compound; symmetry; case; method; remark; κ_L at 300 K with 1 × 10²¹ defects/cm³ [W/m-K]
AlSb; F4̄3m, #216; oxygen substituting for antimony, charge -1, O relaxed off the site, no free-carrier scattering; HSE06 (partly with r2SCAN force constants) + T-matrix and Boltzmann transport; "the same calculation in r2SCAN missed its lab check on dopants that give free carriers; the defect's scattering is probably a little low; rough, as it's largely extrapolated to long waves"; 3.31